rev-vdW-DF2 predicts that neutral Sb on the Bi site in Ge2BiSbS5 (R3m) (36-site supercell) has a calculated gap between filled and empty levels of 0.000 eV.

PBE predicts that a S atom occupying a N lattice site (site 1 of 2) in YSc2N3 (C2/m) (site fraction 1/15) has a calculated gap between filled and empty levels of 0.000 eV.

HSE06 predicts that a P atom occupying a Si lattice site (site 5 of 5) in Ge7Si5 (P3m1) (dopant: P, 5%) has a calculated gap between filled and empty levels of 0.000 eV.

PBEsol predicts that HgGeSb2Te5 (P3m1) has a calculated gap between filled and empty levels of 0.000 eV.

PBEsol predicts that a Pt atom occupying a Pd lattice site in Cs2PdI6 (Fm-3m) (site fraction 1/4) has a calculated gap between filled and empty levels of 0.000 eV.

PBEsol gives Ga6P2AsSb3 (P3m1) (remark: doubtful) a calculated gap between filled and empty levels of 0.000 eV.

PBE gives Ga3AlN2P2 (P3m1) a calculated gap between filled and empty levels of 0.000 eV.

PBE gives a neutral Sn vacancy (site 1 of 4) in Sn2SiGe3 (P3m1) (36-atom cell) a calculated gap between filled and empty levels of 0.000 eV.

PBE gives an In atom occupying a Tl lattice site in Mo3TlTe3 (P6_3/m) (site fraction 1/4) a calculated gap between filled and empty levels of 0.000 eV.

rev-vdW-DF2 predicts that a neutral S vacancy (site 2 of 3) in TiSnS3Se (P3m1) (24-site supercell) (remark: doubtful: the cells may differ in a second way, such as a distortion that only some of them made, so their differences needn't come from the stated change) has a calculated gap between filled and empty levels of 0.102 eV.

PBEsol gives a Ge atom occupying a Sb lattice site (site 5 of 6) in GaAlSb2 (P3m1) (site fraction 1/18) a calculated gap between filled and empty levels of 0.000 eV.

HSE06 predicts that a Fe atom occupying a Zn lattice site in hexagonal zinc(II) sulfide (dopant: Fe, 5.56%) has a calculated gap between filled and empty levels of 3.202 eV, a net spin moment of the cell of 4 μB and a largest spin moment on one atom of 3.517 μB.